Simulation summary

Co incorporated on the Ir sublattice in trigonal IrPd2 in P-3m1 (substituted fraction x = 1/9) was studied in DFT (PBE), where its density of states within about 0.4 eV of the Fermi level equals 1.511 states/eV per atom, its spin polarisation near the Fermi level equals -4.74 % and its largest spin moment on one atom equals 1.949 μB.

The (1 0 0) surface plane of tetragonal calcium diazenide (CaN2) in I4/mmm (7.1 Å thick layer) was studied in DFT (r2SCAN), where its density of states within about 0.2 eV of the Fermi level equals 0.473 states/eV per atom.

Within DFT (PBEsol), Pb4S3Se in R-3m is found to have a volume of 26.3 Å³/atom.

Within DFT (PBEsol), the orthorhombic SnSi2CGe2 (1 0 0) surface in Imm2 (3.6 Å thick layer) is found to have a mean distance to the nearest neighbour of 2.135 Å, a distance between the film's outermost nuclei of 4.569 Å and a shortest distance between two atoms of 1.784 Å.